When FePt₃ [I4/mmm, tetragonal] is calculated with r2SCAN meta-GGA, the shear modulus G is 80.7 GPa, the Young's modulus of elasticity is 218 GPa, the Poisson ratio is 0.35, the density is 18.1 g/cm^3, the bulk modulus of elasticity is 243 GPa and the universal anisotropic index is 0.76. When FePt3 (isoferroplatinum, Pm-3m) is measured, the density is 18.41 g/cm³ (calculated from X-ray cell).